Calculated properties

We ran GGA-PBE on a neutral Zn-on-In antisite in InGaZnO4 (R3m) (28-atom cell) and found that its total magnetic moment per cell is 0.995 μB and its max. atomic spin moment ms is 0.115 μB.
When Cd2ZnS2Se (#44) is calculated with Stillinger-Weber (force field), the volume per atom is 24.1 Å^3/atom.
We ran GGA-PBEsol on the (11-20) surface of TaPbSe2 (P-6m2) (6.8 Å film) and found that its surface energy σ is 0.96 J m⁻².
When O substituting for C in Hf2InC MAX phase (P63/mmc) (1 in 8) is calculated with LDA, the substitution energy is -3.45 eV.
We ran PET-OMAD-S (machine-learned potential) on the (100) face of YSc2InN4 (#139) (11.6 Å thick film) and found that its surface energy σ is 1.02 J m⁻².
When PtTe2 (P-3m1) is calculated with GGA-PBEsol, the lattice parameter a is 4.043 Å and the length of lattice vector c is 5.146 Å. Measurements on it find a = 4.018, c = 5.212 Å (CdI2 type).
When the (010) surface of In3GaSb4 (Cm) (4.6 Å film) is calculated with GGA-PBE, the ⟨dNN⟩ is 2.748 Å, the film thickness (nucleus to nucleus) is 3.245 Å and the minimum distance between any two atoms is 2.645 Å.
We ran PBE+D3(BJ) on a freestanding sheet of PTeAsSe2 (#8) (1 layer thick) (remark: doubtful: the k-points may have missed a band edge, or a crossing of bands) and found that its IP is 4.62 eV.